Simulation summary

LAK run on La2PdRh [Pm] (remark: doubtful: it includes the strain energy of another functional's geometry) finished: energy of mixing from LaRh and LaPd in the Cmcm structure = -14.03 meV/atom